DFT-PBEsol predicts that PbMg$_7$Hg$_8$O$_{16}$ in C2/m, monoclinic has a bulk modulus K of 95 GPa. r²SCAN+rVV10 gives Mg$_3$Al$_2$Se$_6$ in R$\bar{3}$m, rhombohedral a bulk modulus K of 43 GPa. DFT-r2SCAN predicts that Ta5Mo3 in P4/mmm has a bulk modulus K of 227 GPa. DFT-r2SCAN gives Sr$_2$AuGe$_2$ in C2/m, monoclinic a bulk modulus K of 47 GPa. DFT-r2SCAN gives PrCr2Al20 in Fd-3m a bulk modulus K of 91 GPa. DFT-r2SCAN predicts that Mn$_5$FeCo$_6$ in Cmmm, orthorhombic has a bulk modulus K of 208 GPa. DFT-r2SCAN gives Na$_2$LiCl$_3$ in P$\bar{3}$m1, trigonal a bulk modulus K of 30 GPa. r²SCAN+rVV10 predicts that IrBi2 in P21/c has a bulk modulus K of 108 GPa. DFT-r2SCAN predicts that Rh$_5$Sn$_3$ in Pbam, orthorhombic has a bulk modulus K of 187 GPa. DFT-r2SCAN predicts that Cs8Cd7FeIn8F48 in Cm has a bulk modulus K of 35 GPa. DFT-r2SCAN gives cubic Laves phase DyAl$_2$ a bulk modulus K of 87 GPa. DFT-r2SCAN gives Ra4ZrO6 in R-3c a bulk modulus K of 75 GPa. DFT-PBEsol predicts that HfCoP in Pnma, orthorhombic has a bulk modulus K of 225 GPa. r²SCAN+rVV10 gives PdIn24As7Se48 in P1 a bulk modulus K of 28 GPa. DFT-PBEsol predicts that ordered Hf$_{0.5}$Ti$_{0.5}$W$_2$ in F$\bar{4}$3m, cubic has a bulk modulus K of 231 GPa. DFT-r2SCAN gives DyPdCu$_4$ in F$\bar{4}$3m, cubic a bulk modulus K of 135 GPa.